Formula & Symmetry & System & Functional & Remark & Shortest Co–Te bond length, q = +1 [Å] & Shortest Co–Sb bond length, q = -1 [Å] \\
\hline
rhombohedral Sb2Te3 & R-3m & interstitial Co & r2SCAN+rVV10 & this charge state isn't settled & 2.77 & 2.50 \\